formula, space group, case, functional, result
Ba3Ir(CN)3, P63/m, at 300 K, DFT (r2SCAN), lattice thermal conductivity in 100 nm grains 1.5 W/(m K); heat capacity weighted anharmonic linewidth percent of frequency 2.0
CaCu3Sn4O12, Im-3, temperature: 600 K, DFT (r2SCAN), lattice thermal conductivity in 100 nm grains 2.5 W/(m K); isochoric heat capacity 3.42 MJ/(m³ K); heat capacity weighted anharmonic linewidth percent of frequency 6.1; cubic forces at classical thermal displacements percent of harmonic 22
Mg3As2, Ia-3, at 300 K, DFT (r2SCAN), lattice thermal conductivity in 100 nm grains 2.8 W/(m K)
CaNi3(CO3)4, R32, temperature: 300 K, r²SCAN+U, lattice thermal conductivity in 100 nm grains 2.8 W/(m K); heat capacity weighted anharmonic linewidth percent of frequency 2.2
scheelite-type KTcO4, I41/a, at 300 K, DFT (r2SCAN), lattice thermal conductivity in 100 nm grains 0.95 W/(m K); lattice thermal diffusivity 0.55 mm²/s; heat capacity weighted anharmonic linewidth percent of frequency 3.5
Sc3Ga5O12, Ia-3d, temperature: 300 K, DFT (r2SCAN), lattice thermal conductivity in 100 nm grains 2.3 W/(m K); isochoric heat capacity 2.92 MJ/(m³ K); heat capacity weighted anharmonic linewidth percent of frequency 4.6; cubic forces at classical thermal displacements percent of harmonic 15
SrB5O7F3, Cmc2_1, temperature: 300 K, DFT (r2SCAN), lattice thermal conductivity in 100 nm grains 2.1 W/(m K); heat capacity weighted anharmonic linewidth percent of frequency 1.8
Zn4P6N12Te, I-43m, at 600 K, DFT (r2SCAN), lattice thermal conductivity in 100 nm grains 4.4 W/(m K)
epsilon-Mg2(PO4)(OH), -, temperature: 300 K, DFT (r2SCAN), lattice thermal conductivity in 100 nm grains 4.6 W/(m K); heat capacity weighted anharmonic linewidth percent of frequency 1.6
Gd3Ga5O12, Ia-3d, temperature: 600 K, DFT (r2SCAN), lattice thermal conductivity in 100 nm grains 2.4 W/(m K); isochoric heat capacity 3.25 MJ/(m³ K); heat capacity weighted anharmonic linewidth percent of frequency 4.1; cubic forces at classical thermal displacements percent of harmonic 21
chantalite (CaAl2SiO4(OH)4), -, temperature: 300 K, DFT (r2SCAN), lattice thermal conductivity in 100 nm grains 5.5 W/(m K); heat capacity weighted anharmonic linewidth percent of frequency 1.7